Calculated properties

When Hf replacing Al (Hf(Al)) in corundum (alumina) (in the q = +1 charge state) is calculated with HSE, the d_Hf–O (3 nearest O) is 1.96 Å, the k_stretch(Hf–O) for the 3 nearest O atoms is 16.3 eV/Å², the Hf–O distance (4th to 6th nearest O atoms) is 2.10 Å and the bond-stretching force constant k between Hf and its 4th through 6th closest O atoms is 6.0 eV/Å².